Calculated properties

Compound & Symmetry & Functional & Remark & DOS within ~0.4 eV of E_F [states/eV per atom] \\
\hline
Ru-Ir-Ni-Al compound RuIr2NiAl4 & R-3m & DFT (LDA) & doubtful & 0.372 \\